| Crystal | Method | Remark | Activation barrier with respect to the separately adsorbed reactants [eV] |
|---|---|---|---|
| the reaction MoO2Br2* + SiH3* → MoO2Br* + SiH3Br* on Si-terminated hexagonal MoSi2(10-11) | rev-vdW-DF2 | this method missed its lab check | 1.47 |